| Compound | Symmetry | System | Method | Remark | Result |
|---|---|---|---|---|---|
| bare Ir(111) | - | band of the scissor of CH2 bonded to C and Zn (one mode per cell) at the reacting site before the step ZnEt* → Zn* + Et* (earlier: ZnEt2 dissociates at its bond to Et), 1.0 nm² cell | DFT-PBEsol | not checked against measurements | integrated IR absorption intensity per cell, polarised along the surface normal 0.4 km/mol |
| bare Ti(0001) surface | - | O atom (in OH; bonded to H, and to 3 Ti of the surface) of the adsorbed product of the step H2O → OH* + H* (H2O dissociates at a bond to H), adsorbed at a surface density of 0.84 × 10¹⁴ per cm² | PBEsol ΔSCF on r2SCAN+rVV10 geometries | not checked against measurements; the product may have lower forms | XPS chemical shift of O 1s vs. O bonded to 2 H in H2O(g) (adsorbate-free surface work function added) -2.57 eV |
| non-crystalline In–Ga–Zn oxide with [In]:[Ga]:[Zn] = 3:2:1 | - | O atom (bonded to 3 In at 2.03 to 2.12 Å), defect-free quenched configuration #6 | HSE06 on r2SCAN geometries | such values missed their lab check; a learned potential made the glass; the sign means little, as η is near 1 | ¹⁷O quadrupole coupling C_Q (eQV_zz/h) 5.28 MHz |
| HfO2(001) (monoclinic, clean surface) | - | surface Hf atom (bonded to 6 O, and to F of the adsorbate; 1.2 Å below the adsorbate-free surface's top heavy atom) beside intact adsorbed BF3, adsorbed at a surface density of 0.95 × 10¹⁴ per cm² | HSE06 ΔSCF on r2SCAN+rVV10 geometries | its lab check passed, but had no case like this; the surface is metastable, as it has a lower form; partly dissociated, with a bond stretched by over 18%; its calibration, in a metal, may not carry over; at best metastable, as a reacted form is lower; a bond of the surface opens; less sure for a transition metal in a compound | Hf 4f7/2 binding energy (referenced to the vacuum level of the adsorbate-free surface, calibrated to one measured line) 22.27 eV |
| chromium impurity at the (10-11)[1-210] symmetric tilt boundary in hexagonal close-packed ruthenium | - | 0.66 nm² per solute atom | DFT-r2SCAN | only its sign was checked against measurements | Rice-Wang change in work of separation per solute atom, solute at its most stable site on either fracture surface (negative if embrittling) -0.09 eV; Δ(2γ_int), solute at its most stable site on either fracture surface -0.02 J m⁻² |
| beta-gallium sesquioxide | - | (Be(Ga)–Si(Ga)) defect complex, q = +1, S = 1/2, at the Ga site with 4 O neighbors (avg. 1.84 Å) and the Ga site with 4 O neighbors (avg. 1.84 Å), approximately Cs symmetry | DFT-HSE06 | - | net spin magnetization summed over all Be sites -0.01 electrons; net spin magnetization summed over all Ga sites -0.01 electrons; net spin magnetization summed over all O sites 1.02 electrons; net spin magnetization summed over all Si sites 0.00 electrons |
| CoSi (cobalt monosilicide) | P213 | Cl(i), ground-state configuration, 2 Co and 2 Si around Cl, matrix Si forced out of lattice positions | DFT-r2SCAN | - | Bader charge on Cl -1.05 e; chlorine atomic volume V from Bader partitioning 12.9 Å^3 |
| ZnO (zinc monoxide) | - | (Ag(Zn)–V(O)) defect complex, net spin moment: 1 μB for charge +2, 0 μB for charge +1 | DFT-HSE06 | one vibration describes it poorly; such barriers missed their lab check, and real ones can be far lower | classical barrier to electron trapping by the defect in charge state +2, from configuration-coordinate curves 1.11 eV; classical barrier for hole capture at charge state +1 (configuration-coordinate diagram) 0.13 eV |
| cubic boron nitride | - | P(B), charge-neutral | PBEsol (partly with r2SCAN force constants) + T-matrix | not checked against measurements; from a small supercell, whose images affect the defect strongly | lowest resonant phonon-scattering frequency, sharp or broad, from the scattering phase shifts 8.0 THz |
| aqueous cleavage of the Si-O bond of SiH(SiH3)2-OH (a cluster model of silicon) by acid hydrolysis with H3O⁺ | - | associative attack at 1 molar etchant, with 3 more water molecules included explicitly | DLPNO-CCSD(T)/CBS//B3LYP-D4 plus ωB97M-V/SMD solvation | this method missed its lab check; the change with temperature is unreliable; probably too high, as the hydronium must stay beside the bond | decadic logarithm of the Eyring–Polanyi rate per bond in s⁻¹ at 80 °C with etchant at 1 mol dm⁻³ 2.2; decadic logarithm of the Eyring–Polanyi rate per bond in s⁻¹ at 160 °C with etchant at 1 mol dm⁻³ 2.5 |
| H interstitial near the SiO2/4H-SiC(1-100) interface | - | 1.8 Å from interface 2 in a-SiO2, bonded to 1 O for q = +1 and to 1 C for q = -1 | DFT-r2SCAN | one site in one model; the H stays a proton, with its electrons on the stack's own atoms; not converged with the cell's size; its depth differs with its charge; the same calculation in HSE06 missed its lab check | spacing of the (q/q−1) and (q+1/q) charge transition levels, U_eff = ε(q/q−1) − ε(q+1/q), at q = 0 0.23 eV |
| amorphous indium zinc oxide with an atomic In:Zn ratio of 1:5 | - | O atom (neighbours Zn at 1.93 Å (which has 4 O), Zn at 1.95 Å (4 O), Zn at 1.99 Å (4 O), Zn at 2.04 Å (3 O); 2.34 Å from the defect) at an O vacancy holding one H (charge -1; as H on metal; the missing O was bonded to 1 In and 3 Zn; nearest metals Zn at 1.6 Å, Zn at 1.9 Å, In at 2.1 Å, Zn at 2.5 Å and Zn at 3.1 Å) | HSE06 ΔSCF on r2SCAN geometries | not checked against measurements; a learned potential made the glass; it may ionize in a larger cell; metals trap two of the electrons, and in HSE06 such forms are almost never as stable as charge +1; without the cell's charged background, about 0.2 eV higher per unit of positive charge | O 1s binding energy relative to the average for oxygen in the defect-free film -0.06 eV |